First-principles data

DFT-LDA predicts that the Cs2TiBrICl4(100) surface (space group I4mm) (11.1 Å thick) has a calculated band gap of 1.31 eV.

HSEsol predicts that the Na4MgTe2Cl2(100) surface (space group I4/mmm) (5.9 Å thick) has a calculated band gap of 2.79 eV.